compound & space group & method & formation energy per atom [eV/atom] & experiment \\
\hline
intermetallic KPdPb & Pnma, #62 & r2SCAN & -0.25 & - \\
strontium osmium oxide SrOsO5 & Pbcm, #57 & r2SCAN+rVV10 & -1.72 & - \\
scandium tantalum fluoride ScTaF8 & Pm-3m, #221 & r2SCAN+rVV10 & -3.64 & - \\
Bi2MgZrO6 & R3 & r2SCAN & -2.31 & - \\
W3Si4 & I4/mmm & r2SCAN & -0.26 & - \\
intermetallic Ni2RhCu3Be4 & P4/mmm, #123 & r2SCAN & -0.33 & - \\
intermetallic Sr3Ca3IrPt2 & P-62m, #189 & BEEF-vdW & -0.64 & - \\
ErPS & Pnma & r2SCAN & -1.80 & - \\
half-Heusler ZrPdGe & - & r2SCAN & -0.85 & - \\
Y2O3 & R-3c & r2SCAN & -3.82 & Y2O3 (α, Ia-3): formation enthalpy = -1905.4 kJ/mol (298 K) \\
calcium zirconium sulfide Ca2ZrS4 & Imma, #74 & r2SCAN & -2.07 & - \\
intermetallic Ca3Ni5In & Imma, #74 & PBE & -0.21 & - \\
L12 NbRh3 & - & PBE & -0.54 & - \\
Ag2GeTe3 & Imm2 & r2SCAN+rVV10 & -0.04 & - \\
ruthenium osmium silicide Ru3OsSi2 & P4/mmm, #123 & r2SCAN & -0.37 & - \\
AcRh3B & Pm-3m & r2SCAN+rVV10 & -0.65 & - \\